DFT results

According to r2SCAN+DMFT at 600 K with a fixed double counting, Fe3Co2NiSi2 (Amm2) has a relative resistivity variation (assumed scattering rate 1/τ → 0.1/τ) of 19 % and a paramagnetic DMFT electronic thermal conductivity at 600 K of 13.3 W/(m·K).
According to r²SCAN, orthorhombic BaInO (Pmmm) has a V/N of 23 A^3/atom.
At the r2SCAN+rVV10 level, the rhombohedral Sr4Ga8Ge15(3-2-12) surface (R3) (remark: may be polar) shows a γ_surf of 1.0 J/m^2.
According to PBEsol, Reuss's bound at 300 K, tetragonal ScSbO4 (I-4m2) has a PBEsol-calculated K_Reuss at 300 K of 148.7 GPa.
At the r2SCAN+rVV10 level, monoclinic WSe2 (tungsten(IV) selenide) (C2/m) shows a modulus of rigidity (G) of 28 GPa and a Young's modulus of 71 GPa. Experimentally, WSe2 (P63/mmc) has a Young's modulus of 258.6 GPa (monolayer).
According to AMSET without the carriers' screening of phonons (r2SCAN's bands fitted to HSE06's, with spin-orbit coupling), In3AsSe3 (Cm) has a fraction of hole scattering due to polar phonons in the pure crystal at 600 K of 93 %, a best-to-worst-axis S²σ ratio at 600 K from AMSET, at the hole concentration that maximises the best-axis S²σ of 29.9, a maximum p-type power factor along the best axis at 600 K from AMSET of 17.2 μW/(cm K²), an AMSET electrical conductivity at 600 K for a hole concentration of 10¹⁹ cm⁻³ of 9 S/cm and a μ_p from AMSET at 600 K and 10¹⁹ holes/cm³ of 6 cm2/V·s.
At the r2SCAN+U level, MgNi2O4 (I41/amd) shows a maximum local magnetic moment of 0.98 μ_B, a μ_0M_s of 0.33 T and a ferromagnetic stabilization energy relative to the lowest competing magnetic order of 4 meV per magnetic atom.
According to HSE, triclinic Ca7Ge4Cl28 (P-1) has a calculated E_g (direct) of 5.00 eV.
At the r2SCAN+rVV10 level, trigonal Y3Te2I (P-3m1) shows a magnetic moment per atom of 0.0 μB/atom.
At the r2SCAN+rVV10 level, SnGeAs2 (R3m) shows an E_form of 0.0 eV/atom.
According to r2SCAN+rVV10, rhombohedral Li2CaGe2Te4 (R-3m) has a modulus of rigidity (G) of 26 GPa and a Young's modulus of 64 GPa.
According to r²SCAN, rhombohedral TiSn3O6 (R3) has an E_form of -2.1 eV/atom.
According to r2SCAN+U, AgCuO2 (R-3m) has a modulus of rigidity (G) of 40 GPa and a Young's modulus of 111 GPa.
According to an optimally tuned hybrid (PBE-based), zircon-type yttrium(III) phosphate has a tuned short-range exact-exchange mixing parameter of 33.8 % and a spread Ω of the Wannier function used in the optimal tuning of 1.73 Å².
According to r2SCAN+U, orthorhombic PbCu2WO6 (Cmcm) has a ρ_calc of 7.31 g/cm3 and a formation energy ΔE_cp relative to the most competing phases of 94 meV atom⁻¹.
At the r2SCAN+U level, orthorhombic V2Mo2O11 (Pmn21) (remark: without LO-TO splitting) shows an ω_max(Γ) of 1017 cm⁻¹.